Computed values

[r2SCAN] Ba2AuCu (R3m), +2.4% uniaxial strain along [1-100]: volume per atom = 38.7 A^3/atom
[HSE06] tetragonal AgSn2 (I4/mcm, tetragonal) (remark: doubtful: it includes the strain energy of another functional's geometry): enthalpy of formation = 0.10 eV/atom
[AK13] orthorhombic ordered InTe0.5S0.5 (Pmn2_1, orthorhombic): relative permittivity εr (electronic contribution, averaged over directions) = 10.62, static refractive index n(0) averaged over directions = 3.259
[optB88-vdW] monoclinic TeBr3 (Cm, monoclinic), pressure: 2 GPa (remark: without LO-TO splitting): top zone-centre optical mode = 215 cm⁻¹
[HSEsol+SOC] orthorhombic HfGa2 (Cmcm, orthorhombic): N(E) within ~0.2 eV of EF = 0.398 states/eV per atom
[LDA] cubic Hf6AuSn (Pm-3, cubic): N(E) within ~0.4 eV of EF = 0.840 states/eV per atom
[rVV10] rhombohedral ZnSeSC2O6F6 (R3, rhombohedral): enthalpy of formation = -1.30 eV/atom
[HSE06+D3(BJ)] trigonal TiPtS2Se2 (P3m1, trigonal): calculated band gap = 0.19 eV
[r2SCAN] Sc3Au2Rh (P4/mmm): volume per atom = 18.4 A^3/atom
[LDA] tetragonal ordered Cd0.5Hg0.5Te (P-4m2, tetragonal) (remark: doubtful: it includes the strain energy of another functional's geometry): energy of mixing ΔE_mix (reference states: CdTe and HgTe, both in space group F-43m) = 3.476 meV atom⁻¹
[r2SCAN] hexagonal MoAlB4 (P6/mmm, hexagonal), -2.4% axial strain along [1-100] at fixed cross-section: calculated band gap = 0.00 eV
[PBEsol] tetragonal LiSr2AuO4 (P4/mmm, tetragonal): static relative permittivity = 13.4
[SCAN] tetragonal ZrPtPd2 (P4/mmm, tetragonal): enthalpy of formation = -1.03 eV/atom
[LDA] trigonal TaSi2C3 (P3m1, trigonal), constrained to the TiSi2C3 lattice: N(E) within ~0.2 eV of EF = 0.402 states/eV per atom
[LDA] cubic Pt7Ni (Fm-3m, cubic), (001) biaxial strain, ε = +1%: N(E) within ~0.2 eV of EF = 1.783 states/eV per atom, spin polarisation in the vicinity of the Fermi level = -23.45 %, maximum local spin moment = 0.826 μ_B
[B1WC] MgCdGe2P3As (P1), +3% uniaxial strain along [010]: calculated lowest direct bandgap = 1.772 eV